Simulation summary

We ran DFT-PBEsol on Fe2SeTe (P-6m2) and found that its V/N is 16.1 Å³/atom.
We ran DFT-r2SCAN on Pb4C3Ge (Amm2) (biaxially strained by -3% in the (010) plane) and found that its V/N is 21.2 Å³/atom.